Computed values

Crystal & Symmetry & Functional & Result \\
\hline
CuNiTi & Pnma & r2SCAN & size of the Ni NMR quadrupolar coupling C_Q 13.0 MHz; highest Ni NQR frequency 6.59 MHz; principal component of the electric field gradient at the copper site -1.39 ×10²¹ V/m²; Cu-site field-gradient asymmetry parameter 0.07; size of the Cu NMR quadrupolar coupling C_Q 7.41 MHz; highest Cu NQR frequency 3.71 MHz \\
As₂CuK₅ & P6₃/mmc & r2SCAN+rVV10 & size of the As NMR quadrupolar coupling C_Q 2.77 MHz; highest As NQR frequency 1.38 MHz \\